Simulation summary

compound, case, functional, remark, harmonic mean of the directional hole effective masses [m0]
monoclinic potassium hexabromostannate(IV), -0.5% (001) biaxial strain, r2SCAN+rVV10, doubtful, 3.758